First-principles data

Formula	Space group	System	Functional	Remark	Result	experimental value
rhombohedral Sr3V2O8	R-3m	point defect Sc_Sr (6-fold site), on 1 of 12 sublattice sites	HSE06 hybrid DFT	-	calculated largest energy gap near the Fermi level 4.628 eV; calculated highest occupied to lowest unoccupied eigenvalue gap 0.000 eV; total spin moment m_s of the cell 1 Bohr magnetons; largest atomic spin magnetic moment 0.133 Bohr magnetons	undoped Sr3V2O8 (rhombohedral, R-3m): optical gap 3.85 eV (fundamental absorption boundary, optical absorption)
orthorhombic CuCo2Sn2	Pmma	-	HSE06 hybrid DFT	doubtful	E_f -0.03 eV per atom	-